Computed values

crystal, space group, case, method, remark, common logarithm of the equilibrium C-to-host atom ratio in solid solution at 100 °C, common logarithm of the equilibrium C-to-host atom ratio in solid solution at 400 °C
WN, Pm-3m, "C_{i} center, in 1 bar CH4 + 1 bar H2, provided no compound precipitates", DFT (r2SCAN), not checked against measurements, -10.9, -4.1